DFT results

crystal & case & method & remark & quadrupole coupling eQVzz/h of ⁹¹Zr [MHz] & net spin on the atom (in its Voronoi cell) [electrons] \\
\hline
m-zirconia & Ga$_{Zr}$-Sc$_{Zr}$ associate, charge -1, spin 1/2, about C1 symmetry, nucleus: Zr with 7 O at 2.05 to 2.28 Å, 2.28 Å from the atom with the most spin & DD-PBE0 on HSE06 geometries & this charge is never the stable one & -38.0 & -0.012 \\